DFT results

transition-state theory on HSE06-D3(BJ)//r2SCAN+rVV10 (no better than guessing on published processes) predicts that the initial uptake of SnCl4 with no inhibitor on clean p(2×2)-reconstructed Si(100) surface with asymmetric dimers compared with amorphous Al₂O₃ bearing 7.2 OH groups per nm² (gas-phase precursor at a pressure of 10 Pa) (remark: r2SCAN+rVV10 missed its lab check on sticking probabilities; first steps on ideal surfaces, not a film's selectivity; one patch of a glass that a learned potential made; the slab has a lower form; this approach missed its lab check on selectivity; uptake on bare Si may be too high) has a log10 of the uptake rate on bare Si over that on Al2O3 (250 °C) of 0.0, a log10 of the uptake rate on bare Si over that on Al2O3 (400 °C) of 0.0 and a log10 of the uptake rate on bare Si over that on Al2O3 (550 °C) of 0.3.